Calculated properties

formula  symmetry  system  theory  work function [eV]
Ag2Sr2Ge (100) surface  C2/c  9.8 Å thick film  DFT-r2SCAN  2.3